Ba2LaNbO6 (Fm-3m) | DFT (PBE) | polycrystalline shear modulus in the Voigt-Reuss-Hill approximation 44.13 GPa | Young's modulus E in the Hill approximation 118.2 GPa | elastic tensor component C$_{11}$ 237.4 GPa | elastic tensor component C$_{12}$ 65.28 GPa | elastic tensor component C$_{44}$ 27.25 GPa